First-principles data

Formula; Symmetry; Theory; Density [g/cm³]; Mean distance to the nearest neighbour [Å]; Lattice constant a [Å]; Lattice constant b [Å]; Lattice constant c [Å]; Β of the conventional cell [°]
Pb6SeSTe4; C2/m, #12; HSE06; 8.006; 3.142; 23.39; 4.500; 7.795; 109.5
Sr2ZnCd3Pb2Si2; C2; r2SCAN; 6.826; 2.820; 6.414; 12.43; 6.398; 90.25